First-principles data

According to DD-r²SCAN, Ir_i in β-N4Si3 (space group P63/m) (net magnetization 2 μB (q = +1), 1 μB (q = 0)) (remark: such barriers missed their lab check, and real ones can be far lower) has a Marcus capture barrier (hole capture at charge 0) of 1.05 eV.